DFT results

TmMn₂O₆ (P3̄1m, no. 162)
functional: r²SCAN
plasma energy (minimum over polarisation directions): 1.11 eV
median-to-maximum ratio of the plasma frequencies along the three principal axes: 0.70
solar absorption efficiency of a flat surface: 79 %
visible light transmittance of a film 10 nm thick: 85 %
plasmonic quality factor −ε_1/ε_2 at 633 nm: 0.00
reflectance at 633 nm: 16 %

HfSBr (R3m, no. 160), wavelength: 633, thickness: 10
functional: r²SCAN
plasma energy (minimum over polarisation directions): 0.98 eV
median-to-maximum ratio of the plasma frequencies along the three principal axes: 1
energy width ΔE of the transparent range above the lowest plasmon resonance: 1.16 eV
reflectance at 633 nm: 20 %
plasmonic quality factor −ε_1/ε_2 at 633 nm: 0.00
CIE L*: 56